Simulation summary

crystal	case	theory	remark	quadrupole coupling C_Q of ¹⁷O [MHz]
low-density amorphous InGaZnO4 (5.53 g/cm³)	O atom (bonded to 1 In and 3 Zn at 1.93 to 2.22 Å), defect-free, quenched sample 7	r²SCAN with semicore states	such values missed their lab check; a learned potential made the glass	1.62